Calculated properties

formula; case; method; remark; result
GeCl₄ on amorphous SiO₂ with 4.1 OH/nm²; molecular adsorbate, areal density 0.69 nm⁻²; r2SCAN+rVV10; "one small patch, and a learned potential made the glass; the surface is metastable, as it has a lower form"; "shortest O-H···Cl hydrogen bond length, from surface H to acceptor Cl 2.42 Å; largest Ge-Cl bond length change, adsorbed minus free molecule 0.026 Å"
HCl on the (0001) face of β-Si₃N₄ with surface densities of 6.0 nm⁻² Cl and 6.0 nm⁻² NH; molecular adsorbate, areal density 0.67 nm⁻²; r2SCAN+rVV10; -; "closest H···Cl hydrogen-bonding contact from adsorbate Cl-H to the acceptor Cl 2.53 Å; largest Cl-H bond length change, adsorbed minus free molecule 0.007 Å"
dicobalt hexacarbonyl tert-butylacetylene adsorbed on hydroxylated α-Al2O3(0001), with 15.3 bridging OH per nm²; coverage 0.73 per nm², intact; r2SCAN+rVV10; -; "smallest H-acceptor separation among surface-donated O-H···O hydrogen bonds 2.16 Å; largest change in Co–Co bond distance upon adsorption 0.014 Å; largest Co-C bond length change, adsorbed minus free molecule 0.010 Å"
BuPO3H2 adsorbed on Si(100)-(2×1), with one OH and one H on each dimer, and every OH on the same side of the row; molecular adsorbate, areal density 0.42 nm⁻²; r2SCAN+rVV10; -; "smallest H-acceptor separation among surface-donated O-H···O hydrogen bonds 1.56 Å; largest P-O bond length change, adsorbed minus free molecule -0.037 Å; largest O-H bond length change, adsorbed minus free molecule 0.033 Å"
HCl adsorbed on fluorinated rutile SnO2(110), with 4.7 terminal F and 4.7 bridging F per nm²; coverage 0.78 per nm², intact; r2SCAN+rVV10; -; "shortest H···F hydrogen-bond distance (adsorbate Cl-H donor) 1.96 Å; largest Cl-H bond length change, adsorbed minus free molecule 0.013 Å"
acetylacetone (enol) adsorbed on TiN(111), with a full layer of O in the places of the next N, and H on one O in three; molecular adsorbate, areal density 1.08 nm⁻²; r2SCAN+rVV10; an idealized termination; "smallest H-acceptor separation among surface-donated O-H···O hydrogen bonds 1.70 Å; largest O-H bond length change, adsorbed minus free molecule -0.018 Å"
benzaldehyde adsorbed on hydroxylated anatase TiO2(001), with 4.7 terminal OH per nm²; molecular adsorbate, areal density 0.78 nm⁻²; r2SCAN+rVV10; the real surface's reconstruction is left out; "smallest H-acceptor separation among surface-donated O-H···O hydrogen bonds 1.67 Å; largest change in C–C bond distance upon adsorption -0.018 Å; largest C-O bond length change, adsorbed minus free molecule 0.016 Å"
NH₃ on a Ge(100)-(2×1) slab whose dimers each hold one SH and one H, with all SH on the same side of the row; molecular adsorbate, areal density 0.78 nm⁻²; r2SCAN+rVV10; -; "shortest S-H···N hydrogen bond length, from surface H to acceptor N 1.82 Å; largest N-H bond length change, adsorbed minus free molecule 0.003 Å"
EtCOOH adsorbed on 4H-SiC(0001), with one OH on each top Si atom; molecular adsorbate, areal density 1.02 nm⁻²; r2SCAN+rVV10; an idealized termination; "closest H···O hydrogen-bonding contact from adsorbate O-H to the acceptor O 1.68 Å; largest O-H bond length change, adsorbed minus free molecule 0.028 Å; largest C-O bond length change, adsorbed minus free molecule -0.026 Å; largest change in C–C bond distance upon adsorption 0.017 Å"
HF adsorbed on GaN(10-10), with one OH on each top Ga and one H on each top N; coverage 1.01 per nm², intact; r2SCAN+rVV10; -; "shortest H···O hydrogen-bond distance (adsorbate F-H donor) 1.31 Å; largest F-H bond length change, adsorbed minus free molecule 0.127 Å"
aniline adsorbed on hydroxylated wurtzite ZnO(10-10), with 3.0 terminal OH, 3.0 bridging OH and 3.0 H2O per nm²; coverage 0.75 per nm², intact; r2SCAN+rVV10; -; "shortest O-H···N hydrogen bond length, from surface H to acceptor N 1.71 Å; largest N-H bond length change, adsorbed minus free molecule 0.024 Å; largest C-N bond length change, adsorbed minus free molecule 0.010 Å"
HF adsorbed on amorphous Si2N2O with 1.7 NH2, 3.4 OH and 3.4 NH per nm²; coverage 0.85 per nm², intact; r2SCAN+rVV10; "one small patch, and a learned potential made the glass; the surface is metastable, as it has a lower form"; "shortest H···N hydrogen-bond distance (adsorbate F-H donor) 1.41 Å; largest F-H bond length change, adsorbed minus free molecule 0.129 Å"